compound & space group & case & theory & result \\
\hline
orthorhombic TaWMo$_4$ intermetallic & #65 & (100) slab, d$_{slab}$ = 8.9 Å & r2SCAN meta-GGA & work function Φ 4.66 eV \\
orthorhombic strontium palladium zinc silicide Sr$_2$Pd$_3$ZnSi$_4$ & #21 & copper substitutional on palladium (Cu$_{Pd}$) (4-fold site), 1 out of 9 & r2SCAN meta-GGA & DOS near E$_F$ (about ±0.4 eV) 0.374 states/eV per atom \\